Within optB86b-vdW on r2SCAN geometries, an iron dopant on a nickel site in Ni2Si in Pnma (the lowest of the inequivalent sites) is found to have a magnetic moment on the Fe atom of 1.21 μ_B.
Within RPBE on r2SCAN geometries, Fe migration by the vacancy mechanism in TaB2 in P6/mmm (on Ta's site, paired with a vacancy of Ta) is found to have a μ(Fe) at the transition state of 0 μ_B.
Iron as a solute on the (111) face of Pt in Fm-3m (unreconstructed, with the B step (close-packed, with a triangular microfacet), on the vicinal (332) surface with terraces 12.8 Å wide, one Fe per 8.3 Å of step, with Fe as an adatom on the terrace, in an hcp hollow) was studied in LDA on rescaled PBEsol geometries, where its magnetic moment on the Fe atom equals 3.2 μ_B.
Fe migration by the interstitial mechanism in MoSi2 in I4/mmm was studied in DFT-r2SCAN, where its μ(Fe) at the transition state equals 1.61 μ_B, its defect relaxation volume in the saddle-point configuration equals 20.0 Å³, its d_min(Fe-Si) at the TS equals 1.98 angstrom and its d_min(Fe-Mo) at the TS equals 2.18 angstrom.
Within PBEsol on r2SCAN geometries, an iron dopant on a silicon site in TiSi in Pnma is found to have a magnetic moment on the Fe atom of 0.8 μ_B.
Iron diffusion by exchange with a vacancy in HfC in Fm-3m (on Hf's site, paired with a vacancy of Hf) was studied in RPBE on r2SCAN geometries, where its μ(Fe) at the transition state equals 1.76 μ_B.